BiCoF6 in P-1, #2 was studied in r2SCAN+U, where its total magnetic moment per atom equals 0.00 Bohr magnetons per atom.

AgHfGeO5 in C2/c was studied in r²SCAN, where its total magnetic moment per atom equals 0.00 Bohr magnetons per atom.

K2PaWO6 in Fm-3m, #225 was studied in r²SCAN, where its total magnetic moment per atom equals 0.10 Bohr magnetons per atom.

Within r²SCAN, V5Ru6In in Immm is found to have a total magnetic moment per atom of 0.29 Bohr magnetons per atom.

Within r2SCAN+U, Cu3Cr2O8 in P-1, #2 is found to have a total magnetic moment per atom of 0.08 Bohr magnetons per atom.

ScFe2Ga2C in P4/mmm, #123 was studied in r²SCAN, where its total magnetic moment per atom equals 0.00 Bohr magnetons per atom.

Within r²SCAN, TiFeIr4Zn2 in P4/mmm is found to have a total magnetic moment per atom of 0.53 Bohr magnetons per atom.

Eu2Pt3CuSi4 in P-4m2, #115 was studied in r²SCAN, where its total magnetic moment per atom equals 0.00 Bohr magnetons per atom.